Simulation summary

When a 2D form of SnSe2 is calculated with DFT (PBEsol), the electron affinity χ is 5.1 eV.

We ran HSE06@PBE on a (0001)-oriented surface of beta-Ge3N4 (thickness t = 6.2 Å) and found that its electron affinity χ is 4.8 eV.